[B3LYP-D4/C-PCM with no outer waters] aqueous species Cu(C6H5N3)(H2O)5²⁺, octahedral, doublet, ligand bound by 1 ring N, protonated at ring N; ligand, in any protonation state: benzotriazole (remark: a structure keeps a stray imaginary mode): O–H bond length for the most positively charged H = 0.973 Å, zero-point vibrational energy (ZPVE) = 607.0 kJ/mol, coordination number of Cu = 6
[B3LYP-D4/C-PCM with no outer waters] aqueous [Co(C5H10NO2S)(H2O)3]⁺, octahedral, quartet, ligand bound by 1 amine N, 1 carboxyl O and 1 thioether S; ligand, in any protonation state: L-methioninate: O–H bond length for the most positively charged H = 0.971 Å, zero-point vibrational energy (ZPVE) = 603.7 kJ/mol, coordination number of Co = 6
[B3LYP-D4/C-PCM with no outer waters] [Ru(H2O)6]³⁺(aq), octahedral, one unpaired electron: O–H bond length for the most positively charged H = 0.975 Å, zero-point vibrational energy (ZPVE) = 409.2 kJ/mol, coordination number of Ru = 6
[B3LYP-D4/C-PCM with no outer waters] monoanion [Hf(C4H3O6)(OH)2(H2O)]⁻ in water solution, distorted octahedral, singlet, ligand bound by 1 alcohol O and 2 carboxyl O, protonated at alcohol O; ligand, in any protonation state: L-tartrate: O–H bond length for the most positively charged H = 0.972 Å, zero-point vibrational energy (ZPVE) = 334.0 kJ/mol, coordination number of Hf = 6
[B3LYP-D4/C-PCM with no outer waters] monoanion [Nb(C6H5O7)(OH)3]⁻ in water solution, distorted octahedral, singlet, ligand bound by 1 alcohol O and 2 carboxyl O, protonated at carboxyl O; ligand, in any protonation state: citrate: O–H bond length for the most positively charged H = 0.970 Å, zero-point vibrational energy (ZPVE) = 410.9 kJ/mol, coordination number of Nb = 6
[B3LYP-D4/C-PCM with no outer waters] [Ga(SO3)(H2O)5]+ in aqueous media, octahedral, singlet, ligand bound by 1 O; ligand, in any protonation state: sulfite: O–H bond length for the most positively charged H = 0.974 Å, zero-point vibrational energy (ZPVE) = 362.0 kJ/mol, coordination number of Ga = 6
[B3LYP-D4/C-PCM with no outer waters] aqueous species Zn(C2H3N3)(H2O)5²⁺, octahedral, singlet, ligand bound by 1 ring N, protonated at ring N; ligand, in any protonation state: 1,2,4-triazole: O–H bond length for the most positively charged H = 0.971 Å, zero-point vibrational energy (ZPVE) = 480.3 kJ/mol, coordination number of Zn = 6
[B3LYP-D4/C-PCM with no outer waters] [MoO2F3(OH)]³⁻ in aqueous solution, distorted octahedral, S = 1/2: O–H bond length for the most positively charged H = 0.969 Å, zero-point vibrational energy (ZPVE) = 58.8 kJ/mol, coordination number of Mo = 6
[B3LYP-D4/C-PCM with no outer waters] [Au(OH)2(H2O)2]+ in aqueous media, square planar, spin multiplicity 1: O–H bond length for the most positively charged H = 0.977 Å, zero-point vibrational energy (ZPVE) = 205.7 kJ/mol, coordination number of Au = 4
[B3LYP-D4/C-PCM with no outer waters] monoanion [Ta(O2)(OH)4(H2O)]⁻ in water solution, distorted pentagonal bipyramidal, singlet, ligand bound by 2 O; ligand, in any protonation state: peroxide: O–H bond length for the most positively charged H = 0.972 Å, zero-point vibrational energy (ZPVE) = 213.4 kJ/mol, coordination number of Ta = 7